rhombohedral RhLiS₂ [R3̄m] | GW (G₀W₀@r2SCAN) | calculated direct gap E_g,dir 1.823 eV
monoclinic C₃₀H₁₈ [C2/c], pressurized to 6 GPa | LDA | calculated direct gap E_g,dir 0.887 eV
trigonal Pb₃SSe₂ [P3̄m1], biaxially strained by +0.75% in the (0001) plane | r2SCAN | calculated direct gap E_g,dir 0.688 eV
tetragonal CdPb₂S₃ [I4/mmm], biaxially strained by +1% in the (110) plane | HSE06 | calculated direct gap E_g,dir 1.583 eV | elastic strain energy 1.577 meV per atom | mean in-plane normal stress in the tension-positive convention 0.981 GPa
SeO2 [P42/mbc] | evGW0@r2SCAN | calculated direct gap E_g,dir 5.946 eV | median of the energy distribution of optical transitions 9.312 eV
orthorhombic PtSeO₄ [Cmcm], pressurized to 5 GPa | PBEsol | calculated direct gap E_g,dir 0.491 eV
C22H32O4 [P-1] | HSE06+D3(BJ) | calculated direct gap E_g,dir 4.061 eV
monoclinic CsHTe [P2₁/m] | PBEsol | calculated direct gap E_g,dir 2.385 eV